DFT results

crystal	symmetry	case	functional	N(E) within ~0.4 eV of E_F [states/eV per atom]
TiMo3S2Se6	Cm	As substituting for S (next to 3 Mo), 1 in 4	HSE06+D3(BJ)	0.237
Ca3Au8Sn3	P-1	neutral Au-on-Sn antisite (8-fold site), 28-atom cell	r²SCAN	0.361